TaNbSb2O10 (space group Amm2); DFT (PBEsol); volume 17 A^3/atom
Mo4Si2CN (space group P-3m1); r2SCAN meta-GGA (remark: without LO-TO splitting); highest Γ-point phonon frequency 590 cm⁻¹